{"formula": "C1 Ge2 Si2 Zr1", "sg": "Imm2", "case": "+1.5% biaxial strain in the (100) plane", "xc": "PBEsol", "cell volume per atom [Å3/atom]": 18.9}